According to DFT (r2SCAN), bulk ZnO (P63mc) in which rhenium occupies 2.78% of the zinc positions (impurity density 1.2×10²¹ cm⁻³) (periodic array of neutral dopants, at the undoped r2SCAN lattice, site symmetry 1) (remark: not checked against measurements; another form is close in energy, and other methods may prefer it) has a mean radius R1 of the first coordination shell of Re of 2.053 Å, a minimum nearest-neighbour distance of Re of 1.865 Å, a maximum Re–ligand bond length of 2.307 Å, a distance of Re from the ideal lattice position of 0.44 Å, a magnetic moment per impurity atom of 3 μ_B and a ⟨dNN⟩ of the replaced atom in the pure host of 1.973 Å.